Calculated properties

Calculations on Sr<sub>2</sub>B<sub>2</sub>S<sub>5</sub> (space group P1) with r2SCAN and r2SCAN+rVV10 yield a highest polar longitudinal frequency of 972 cm-1. Calculations on AuGaO2 (space group R-3m) with r2SCAN meta-GGA yield a highest polar longitudinal frequency of 693 cm-1. With r2SCAN and PBEsol+U, we obtain for AuCrSe2 (space group R-3m) a highest polar longitudinal frequency of 311 cm-1. With r2SCAN and r2SCAN+rVV10, we obtain for Ba<sub>2</sub>YGaTe<sub>5</sub> (space group Cmc2<sub>1</sub>) a highest polar longitudinal frequency of 233 cm-1. Calculations on LiEu2(CN2)Br3 (space group Fd-3m) with r2SCAN and HSE06 yield a highest polar longitudinal frequency of 2086 cm-1. With r2SCAN and r2SCAN+rVV10, we obtain for InOBr (space group Pmmn) a highest polar longitudinal frequency of 592 cm-1. Calculations on SrAl<sub>2</sub>Te<sub>2</sub>Se<sub>2</sub> (space group Cccm) with r2SCAN and r2SCAN+rVV10 yield a highest polar longitudinal frequency of 384 cm-1. Calculations on ScInS<sub>2</sub> (space group P6<sub>3</sub>/mmc) with r2SCAN meta-GGA yield a highest polar longitudinal frequency of 367 cm-1. Calculations on CaMoSbO<sub>6</sub> (space group C2/c) with r2SCAN+U and HSE06 yield a highest polar longitudinal frequency of 761 cm-1. With r2SCAN meta-GGA, we obtain for AgAuF<sub>4</sub> (space group I4/mcm) a highest polar longitudinal frequency of 592 cm-1. With r2SCAN meta-GGA, we obtain for Sr<sub>2</sub>Bi<sub>2</sub>O<sub>5</sub> (space group P2<sub>1</sub>/c) a highest polar longitudinal frequency of 640 cm-1. With r2SCAN meta-GGA, we obtain for Sr2Zr3O8 (space group C2/m) a highest polar longitudinal frequency of 669 cm-1. With r2SCAN+U and HSE06, we obtain for β-CaCr<sub>2</sub>O<sub>4</sub> a highest polar longitudinal frequency of 728 cm-1. With r2SCAN meta-GGA, we obtain for Li<sub>4</sub>P<sub>4</sub>O<sub>8</sub>N<sub>4</sub>H<sub>4</sub>·4H<sub>2</sub>O (space group P-1) a highest polar longitudinal frequency of 3560 cm-1. Calculations on WMo<sub>2</sub>O<sub>6</sub> (space group P4<sub>2</sub>/mnm) with r2SCAN+U and PBEsol+U yield a highest polar longitudinal frequency of 753 cm-1. With r2SCAN+U and HSE06, we obtain for CaLaFeCrO<sub>6</sub> (space group Pc) a highest polar longitudinal frequency of 742 cm-1. With r2SCAN+U and HSE06, we obtain for Er<sub>2</sub>V<sub>2</sub>O<sub>7</sub> (space group Fd-3m) a highest polar longitudinal frequency of 743 cm-1. Calculations on Y<sub>2</sub>ScAlO<sub>6</sub> (space group P2<sub>1</sub>/c) with r2SCAN meta-GGA yield a highest polar longitudinal frequency of 721 cm-1. With r2SCAN meta-GGA, we obtain for Rb<sub>2</sub>ThMo<sub>3</sub>O<sub>12</sub> (space group C2/c) a highest polar longitudinal frequency of 975 cm-1. Calculations on CsCu<sub>2</sub>Sc<sub>3</sub>Te<sub>6</sub> (space group C2/m) with r2SCAN and r2SCAN+rVV10 yield a highest polar longitudinal frequency of 265 cm-1. Calculations on 1T-ZrSe2 (space group P-3m1) with r2SCAN and r2SCAN+rVV10 yield a highest polar longitudinal frequency of 264 cm-1. With r2SCAN meta-GGA, we obtain for K<sub>2</sub>TiF<sub>6</sub> (space group P6<sub>3</sub>mc) a highest polar longitudinal frequency of 671 cm-1. Calculations on LiYMo<sub>3</sub>O<sub>8</sub> (space group P3m1) with r2SCAN+U and HSE06 yield a highest polar longitudinal frequency of 821 cm-1. With r2SCAN meta-GGA, we obtain for scheelite-type YVO<sub>4</sub> a highest polar longitudinal frequency of 920 cm-1.